When the neutral V(Te) defect in MoSTe [P-3m1, #164] (under -0.8% of biaxial strain in the (0001) plane (on the ordered crystal's own axes), 24-atom cell) is calculated with B3LYP (remark: doubtful), the total spin magnetic moment of the cell is 0.500 μ_B and the maximum atom-resolved spin moment is 0.191 μ_B.

When the neutral Li(i) defect in wurtzite SiC (36-atom cell) is calculated with DFT (PBE) (remark: doubtful), the total spin magnetic moment of the cell is 0.406 μ_B and the maximum atom-resolved spin moment is 0.006 μ_B.

When Zn substituting for Mn in MnS [I-4m2] (1 in 16) is calculated with DFT (PBE), the total spin magnetic moment of the cell is 5 μ_B and the maximum atom-resolved spin moment is 3.868 μ_B.

When the neutral V(Te) defect (next to 3 Sc) in ScGe2SbTe5 [P3m1, #156] (36-atom cell) is calculated with DFT-LDA, the total spin magnetic moment of the cell is 0.000 μ_B and the maximum atom-resolved spin moment is 0.000 μ_B.